Computed values

At the r2SCAN meta-GGA level, TlRuO4 (space group P42/mmc) shows a formation energy per atom of -0.83 eV per atom. At the r2SCAN meta-GGA level, the calcium yttrium antimonide Ca3Y2Sb4 (space group P21/c, no. 14) shows a formation energy per atom of -1.28 eV per atom. At the r²SCAN+rVV10 level, the platinum tin sulfide PtSnS2 (space group Cmcm, no. 63) shows a formation energy per atom of -0.38 eV per atom. According to r2SCAN meta-GGA, CrRu4Ga2Al (space group I4/mmm) has a formation energy per atom of -0.36 eV per atom. At the HSE06 hybrid DFT level, WSiO4 (space group C2/m, no. 12) shows a formation energy per atom of -2.29 eV per atom. At the r2SCAN meta-GGA level, the yttrium titanium nitride YTiN (space group Cmm2, no. 35) shows a formation energy per atom of -1.34 eV per atom. At the r2SCAN meta-GGA level, BaMnO3 (space group P-6m2) shows a formation energy per atom of -2.62 eV per atom. According to r²SCAN+rVV10, the magnesium scandium telluride Mg2Sc2Te5 (space group P-1, no. 2) has a formation energy per atom of -1.23 eV per atom. At the r²SCAN+rVV10 level, Sb3S4 (space group P21/m) shows a formation energy per atom of -0.27 eV per atom. According to r²SCAN+U, RhOF (space group Pmn21, no. 31) has a formation energy per atom of -1.34 eV per atom. According to HSE06 hybrid DFT, Li2NiP4O12 (space group P-1) has a formation energy per atom of -2.28 eV per atom. At the r2SCAN meta-GGA level, intermetallic Ti6CuGa (space group P4/mmm, no. 123) shows a formation energy per atom of -0.16 eV per atom.